Computed values

InGa₅P₃Sb₃ (P3m1, #156), (112̄0)-plane biaxial strain: -3%, cell clamped out of plane / GAM / calculated energy band gap 0.0 eV
V₂MoTe₆ (C2/m, #12) / HSE06+D3(BJ) / calculated energy band gap 0.0 eV
AlSnS₂ (I4/mcm, #140) / DFT (PBEsol) / calculated energy band gap 0.0 eV
Mn2Fe2N (P4/mmm) / DFT (PBEsol) / calculated energy band gap 0.0 eV